Within PET-MAD-S 1.6 (machine-learned potential), Pb4SSe3 [R-3m] is found to have a minimum optical phonon frequency ω_min at the Γ point (imaginary modes negative) of 33.33 cm^-1.

CaRu3B2 (calcium ruthenium boride) [P6/mmm] (with the lattice vectors of CaCo3B2) was studied in PBEsol+DMFT, where its largest local d moment surviving at long times in the paramagnet equals 0.132 Bohr magnetons, its maximum equal-time d-shell moment equals 1.400 Bohr magnetons and its effective mass enhancement equals 1.195.

In2Al2PAs3 [P-4m2] (+2% biaxial strain in the (110) plane) was studied in HSE12, where its theoretical smallest direct gap equals 1.704 eV, its strain energy equals 6.328 meV/atom and its ⟨σ∥⟩ (tension positive) equals 2.009 GPa.

Within PBEsol, GaB3Sb3As [Pmm2] is found to have an arithmetic mean of the Voigt and Reuss shear moduli of 70.23 GPa, a VRH Young's modulus of 168.5 GPa, a Voigt-Reuss-Hill Poisson ratio ν_VRH of 0.200, a calculated Vickers hardness (empirical relation) of 10.61 GPa and a vL (polycrystal) of 5.614 km s⁻¹.

Within HISS, intermetallic NiAuCd2 [R3m] is found to have a theoretical E_gap of 0.0 eV.

Within TM, intermetallic Ti4ZrRh [P4/mmm] is found to have a DOS within ~0.2 eV of EF of 0.967 states/eV per atom.

Within PBEsol, Mn4STe3 [R3m] (remark: not the ground state) is found to have a mean atomic volume of 27 A^3/atom.

Within TM, intermetallic Sr8RuIr3 [Pm-3m] is found to have a DOS within ~0.4 eV of EF of 0.761 states/eV per atom.